[ωB97M-V//ωB97X-D3(BJ)] intermediate of the gas-phase protolysis Rh(hfac)(CO)2 + (CH3)2NNH2 → Rh(CH3N(CH3)NH)(CO)2 + Hhfac, singlet, whose only reacting bonds are the old H-N and the new Rh-N; Hhfac: hexafluoroacetylacetone (enol), hfac: hexafluoroacetylacetonate (remark: not checked against measurements): enthalpy minus the summed enthalpies of the isolated reactants, all at 298 K = 9.4 kJ mol⁻¹
[PW6B95-D3(BJ)//ωB97X-D3(BJ)] exit-channel complex of the gas-phase TaH2I3 + AlH3 → TaH3I2 + AlH2I ligand exchange, multiplicity = 1 (remark: not checked against measurements): enthalpy minus the summed enthalpies of the isolated reactants, all at 298 K = -169.5 kJ mol⁻¹
[ωB97M-V//ωB97X-D3(BJ)] product complex of the gas-phase abstraction NbH3Cp2 + Cl → NbH2Cp2 + HCl, doublet state (remark: not checked against measurements): enthalpy minus the summed enthalpies of the isolated reactants, all at 298 K = -212.4 kJ mol⁻¹
[PBE0-D3(BJ)//ωB97X-D3(BJ)] reactant complex of the gas-phase protolysis MoO2(acac)2 + CH3OH → MoO2(CH3O)(acac) + Hacac, singlet; Hacac: acetylacetone (enol), acac: acetylacetonate (remark: not checked against measurements): enthalpy minus the summed enthalpies of the isolated reactants, all at 298 K = -35.4 kJ mol⁻¹
[PBE0-D3(BJ)//ωB97X-D3(BJ) (ωB97X-V for some structures)] the reactant complex of the gas-phase silylation Ni(acac)2 + SiH2Cl2 → Ni(SiHCl2)(acac) + Hacac, triplet; Hacac: acetylacetone (enol), acac: acetylacetonate (remark: not checked against measurements; a ground state's spin is unsure): enthalpy minus the summed enthalpies of the isolated reactants, all at 298 K = -31.0 kJ mol⁻¹
[PW6B95-D3(BJ)//ωB97X-D3(BJ)] product complex of the gas-phase ligand exchange Rh(acac)(cod) + AlCl3 → Rh(cod)Cl + Al(acac)Cl2, singlet; acac: acetylacetonate, cod: 1,5-cyclooctadiene (remark: not checked against measurements): enthalpy minus the summed enthalpies of the isolated reactants, all at 298 K = -206.7 kJ mol⁻¹
[PW6B95-D3(BJ)//ωB97X-D3(BJ)] the reactant complex of the gas-phase ligand exchange Rh(acac)(cod) + Al(CH3)2Cl → Rh(cod)Cl + Al(acac)(CH3)2, singlet; acac: acetylacetonate, cod: 1,5-cyclooctadiene (remark: not checked against measurements): enthalpy minus the summed enthalpies of the isolated reactants, all at 298 K = -94.4 kJ mol⁻¹
[PBE0-D3(BJ)//ωB97X-D3(BJ)] prereaction complex for gas-phase formation of AlCl3 and C2H6 from Al(C2H5)Cl2 and HCl by protonolysis, multiplicity = 1 (remark: not checked against measurements): enthalpy minus the summed enthalpies of the isolated reactants, all at 298 K = -32.3 kJ mol⁻¹
[ωB97M-V//ωB97X-D3(BJ)] pre-reaction complex of the gas-phase ligand exchange Ti(CH3)Cl3 + SiH3N(CH3)2 → Ti(N(CH3)2)Cl3 + SiH3CH3, multiplicity = 1 (remark: not checked against measurements): enthalpy minus the summed enthalpies of the isolated reactants, all at 298 K = -37.5 kJ mol⁻¹
[r2SCAN-D4//ωB97X-D3(BJ)] prereaction complex for gas-phase formation of SiF2(OH)2 and HF from SiF3OH and H2O by protonolysis, multiplicity = 1 (remark: not checked against measurements): enthalpy minus the summed enthalpies of the isolated reactants, all at 298 K = -30.7 kJ mol⁻¹
[PBE0-D3(BJ)//ωB97X-D3(BJ)] the reactant complex of the gas-phase reaction WCl5 + SiH3OH → W(OSiH3)Cl4 + HCl, doublet; second reactant: a molecular model of a lone silanol, in its smallest model; surface modeled: silica (remark: not checked against measurements; strong spin-orbit coupling is left out): enthalpy minus the summed enthalpies of the isolated reactants, all at 298 K = -65.8 kJ mol⁻¹
[r2SCAN-D4//ωB97X-D3(BJ)] product complex of the gas-phase reaction Hf(CH3O)(MeCp)2(CH3) + SiH(NH2)3 → HfH(MeCp)2(CH3) + Si(NH2)3(OCH3), singlet; second reactant: a molecular model of a hydride on nitride; surface modeled: silicon nitride (remark: not checked against measurements): enthalpy minus the summed enthalpies of the isolated reactants, all at 298 K = 4.0 kJ mol⁻¹
[r2SCAN-D4//ωB97X-D3(BJ)] gas-phase complex formed between PtCl2(CO)2 and CH3C(O)OH before protolysis releases HCl and leaves Pt(CH3C(O)O)Cl(CO)2, multiplicity = 1 (remark: not checked against measurements): enthalpy minus the summed enthalpies of the isolated reactants, all at 298 K = -35.8 kJ mol⁻¹
[r2SCAN-D4//ωB97X-D3(BJ)] the reactant complex of the gas-phase reaction Hf(CH3)2Cp2 + HOSiH2OSiH2OH → Hf(OSiH2OSiH2OH)(CH3)Cp2 + CH4, singlet; path: direct proton transfer from the second OH; second reactant: a molecular model of a pair of neighbouring silanols; surface modeled: silica (remark: not checked against measurements): enthalpy minus the summed enthalpies of the isolated reactants, all at 298 K = -27.4 kJ mol⁻¹
[ωB97M-V//ωB97X-D3(BJ)] an intermediate of the gas-phase protolysis MoO(NH2)2Cl2 + NH3 → MoO(NH2)3Cl + HCl, singlet, whose only reacting bonds are the old H-N and the new Mo-N (remark: not checked against measurements): enthalpy minus the summed enthalpies of the isolated reactants, all at 298 K = 2.1 kJ mol⁻¹
[r2SCAN-D4//ωB97X-D3(BJ)] prereaction complex for gas-phase formation of PtF5I and HF from PtF6 and HI by protonolysis, S = 1 (remark: not checked against measurements; strong spin-orbit coupling is left out): enthalpy minus the summed enthalpies of the isolated reactants, all at 298 K = -70.4 kJ mol⁻¹